Simulation summary

According to vdW-DF3-opt1, Pd5Au2Zn2 (001) in C2/m (11.3 Å thick film) has a work function φ of 5.33 eV. According to GGA-PBEsol, Pt8Ge (100) in I4/mmm (12.4 Å thick film) has a work function φ of 5.16 eV. According to r²SCAN+rVV10, Sc3CoAl3Sn2 (10-10) in P-62m (12.0 Å thick film) has a work function φ of 3.89 eV. At the HSE level, an ultrathin sheet of WOF3 shows a work function φ of 5.21 eV. According to GGA-PBEsol, La3Cu2Zn7 (100) in C2/m (4.4 Å thick film) has a work function φ of 3.28 eV. According to r²SCAN+SOC, Sc2AgGa2 (010) in C2/m (4.2 Å thick film) has a work function φ of 3.90 eV. At the optB88-vdW level, CaBe2Ge2-type SrPd2Sb2 (100) (9.3 Å thick film) shows a work function φ of 4.01 eV. At the r²SCAN level, Ba2InTe4 (001) in P2_1/m (9.3 Å thick film) (remark: doubtful) shows a work function φ of 3.22 eV. According to HSEsol, Ir3Ni (110) in Pmmm (6.5 Å thick film) has a work function φ of 5.44 eV. At the mBEEF level, an ultrathin sheet of TeAsCl in P6_3mc (3-layer stack) (remark: doubtful) shows a work function φ of 7.51 eV. According to HSE, MgRuGa (110) in I4mm (6.7 Å thick film) has a work function φ of 4.12 eV. According to DFT-LDA, a sheet of TiS2 in P63mc (5 layers) (remark: doubtful) has a work function φ of 5.99 eV. According to HSE, FePd6Au5 (010) in Cmmm (17.9 Å thick film) has a work function φ of 5.18 eV. At the HSE level, ZrGe (010) in Cmcm (10.1 Å thick film) shows a work function φ of 3.35 eV. According to GGA-PBEsol, Y4Zn3Sn (10-10) in R-3m (5.8 Å thick film) has a work function φ of 3.39 eV. At the WC level, Pt2Au (0001) in P-3m1 (20.9 Å thick film) shows a work function φ of 6.12 eV. According to DFT-LDA, GePbC (11-20) in P-3m1 (3.9 Å thick film) has a work function φ of 4.72 eV. According to GGA-PBEsol, a (0001)-oriented film of Au2In3 (t ≈ 13 Å, outermost In atoms replaced with Cu) has a work function φ of 5.03 eV. According to DFT-LDA, Sc3Se2S (001) in Immm (11.4 Å thick film) has a work function φ of 3.47 eV. At the BEEF-vdW level, the (11-20) surface of HfAuIn in P-6m2 (7.0 Å film) shows a work function φ of 4.52 eV. At the GGA-PBEsol level, a (100)-oriented film of Nb2In5 (≈10-Å-thick layer) shows a work function φ of 4.25 eV. According to BEEF-vdW, Ni3In (100) in I4/mmm (3.8 Å thick film) has a work function φ of 4.66 eV. At the SG4 level, CaNbIr2Al (100) in I-4m2 (6.2 Å thick film) shows a work function φ of 3.85 eV. At the GGA-PBEsol level, a (010)-oriented film of Zr2O (t ≈ 8 Å, outermost Zr atoms replaced with Hf) shows a work function φ of 3.97 eV.